r2SCAN with spin–orbit coupling gives hole carriers in ordered Ga0.5Al0.5N in P3m1 a thermoelectric power (TEP) at 900 K with doping of 1e+18 per cubic centimetre of 787 μV K⁻¹, a thermoelectric power (TEP) at 900 K with doping of 1e+19 per cubic centimetre of 589 μV K⁻¹, a thermoelectric power (TEP) at 900 K with doping of 1e+20 per cubic centimetre of 392 μV K⁻¹ and a thermoelectric power (TEP) at 900 K with doping of 1e+21 per cubic centimetre of 204 μV K⁻¹.